DFT results

r2SCAN+rVV10 run on α-cristobalite SiO2(101) with 4.9 single silanols per nm², band of the antisymmetric C-H stretch of CH3 bonded to O (4 modes per cell) at the reacting site after the step O-Hf(OMe)3* + H2O → O-Hf(OH)(OMe)2* + MeOH (earlier: Hf(OMe)4 monomer binds at O-H and loses OMe as MeOH), 1.6 nm² cell (remark: such values missed their lab check in r2SCAN+rVV10; the product may have lower forms) finished: harmonic wavenumber of the band's lowest mode = 3054 cm-1, harmonic wavenumber of the band's highest mode = 3064 cm-1